DFT results

Compound & Space group & Case & Theory & Remark & Result \\
\hline
RuCp2 adsorbed on bare anatase TiO2(101) & - & adsorbed as the whole molecule, 0.86 per square nanometre & RPA@PBEsol//r²SCAN+rVV10 & not checked against measurements & adsorbate binding energy Eb (more negative = stronger binding) -0.53 eV \\
monoclinic HfO2 & P21/c & C on O's site next to Ca on Hf's site, charge +2, at a 3-fold site of O, C1 symmetry, local vibrational mode: the 2nd highest of 2, mainly a stretch of O-C & RPBE at r²SCAN's lattice & its lab check passed, but had no case like this & harmonic frequency 1111 1/cm \\
amorphous SiO₂ surface bearing 4.1 OH groups per nm² & - & reaction O-H* + Hf(NMe2)4 → O-Hf(NMe2)3* + HNMe2 (Hf(NMe2)4 = tetrakis(dimethylamido)hafnium) at a full inhibitor layer of 1,3-dimethylimidazol-2-ylidene (bound by IMe + H* → C5H9N2*; 0.7 per nm²), in-plane cell area 1.45 nm² & HSE06-D3(BJ)//r²SCAN+rVV10 & not checked against measurements; one patch of a glass that a learned potential made; the slab has a lower form & reaction energy from the separated reactants to the adsorbed products -2.12 eV; energy of the separated products relative to the separated reactants -2.06 eV \\
cobalt impurity at a Σ13 (431)/[-111] symmetric tilt grain boundary in face-centered cubic copper & - & on Cu sites, solute coverage 3.07 atoms/nm² & r²SCAN + Landauer transport & this method missed its lab check on pure metals' clean boundaries; the functionals differ widely on the added resistance; what a magnetic solute adds depends strongly on the functional; may not be converged & added area-specific resistance vs. the undoped boundary 0.062 fΩ m²; area-normalized resistance 0.203 fΩ m²; mean electron reflection probability 19.0 %; Landauer conductance per unit area 0.9364 ×10¹⁵ S/m² \\
clean W(110) surface & - & MoCl5 adsorbed on a full inhibitor layer of 2,2,6,6-tetramethyl-3,5-heptanedione (enol) (bound by Hthd → C11H19O2* + ½ H2; 1.3 per nm²), in-plane cell area 1.48 nm² & r²SCAN+rVV10 & not checked against measurements & molecular adsorption energy (negative if bound) -3.31 eV \\
wurtzite AlN containing 8.33 at.% gadolinium relative to total cations & - & (0001) film, 0% epitaxial strain, one Al₄₄Gd₄N₄₈ SQS supercell, single-domain state & PBEsol & the same calculation in r2SCAN+rVV10 missed its lab check & d33,eff of a clamped film along the film normal 5.56 pm/V \\
In-Ga-Zn oxide (amorphous, 1:1:2 metal atomic ratio) & - & Zn atom (bonded to 4 O; 2.40 Å from the defect) at an O vacancy (charge +2; the missing O was bonded to 1 In, 1 Ga and 2 Zn; nearest metals Zn at 2.4 Å, Zn at 2.4 Å, Ga at 2.6 Å, Zn at 3.3 Å and Ga at 3.4 Å) & r2SCAN & not checked against measurements; a learned potential made the glass; includes a lasting rearrangement of the glass; without the cell's charged background, about 0.2 eV higher per unit of positive charge; with the core hole its sign may differ & initial-state Zn 1s binding energy relative to the average for zinc in the defect-free film 0.06 eV; initial-state Zn 1s core-level shift (CLS) from the same atom's binding energy in the pristine structure -0.11 eV \\
gas-phase silylation Cu(dmap)2 + SiH4 → Cu(SiH3)(dmap) + Hdmap & - & Hdmap: 1-dimethylamino-2-propanol, dmap: 1-dimethylamino-2-propoxide & transition-state theory with Eckart tunneling on PW6B95-D3(BJ)//ωB97X-D3(BJ) & not checked against measurements & log10 of the bimolecular rate constant in cm³/(molecule·s) at 100 °C (high-pressure limit) -25.9; log10 of the bimolecular rate constant in cm³/(molecule·s) at 200 °C (high-pressure limit) -23.1; log10 of the bimolecular rate constant in cm³/(molecule·s) at 300 °C (high-pressure limit) -21.3; log10 of the bimolecular rate constant in cm³/(molecule·s) at 400 °C (high-pressure limit) -20.0 \\